Simulation summary

We ran r2SCAN with semicore states on a Zn atom (bonded to 4 O at 1.90 to 2.01 Å) in amorphous Ga-Zn oxide (Ga:Zn = 1:1) (defect-free, quenched sample 3) (remark: such values missed their lab check; a learned potential made the glass) and found that its quadrupole coupling C_Q of ⁶⁷Zn is 19.5 MHz.
We ran HSE06 on Hf-site W neighboring a Hf monovacancy in monoclinic HfO₂ (space group P2₁/c) (charge -3, spin 1/2, about C1 symmetry, nucleus: Hf with 7 O at 1.92 to 2.32 Å, 3.98 Å from the atom with the most spin) and found that its net spin on the atom (in its Voronoi cell) is 0.002 electrons and its net d spin on the atom (in its PAW sphere) is 0.002 electrons.